Sr$_{3}$GaP$_{3}$ (Pnma) / DFT-HSE06 / calculated least direct gap: 1.18 eV / calculated band gap with spin-orbit coupling: 1.17 eV
C$_{14}$H$_{14}$CoN$_{8}$O$_{2}$ (P2$_{1}$/c) / DFT-HSE06 / calculated least direct gap: 2.65 eV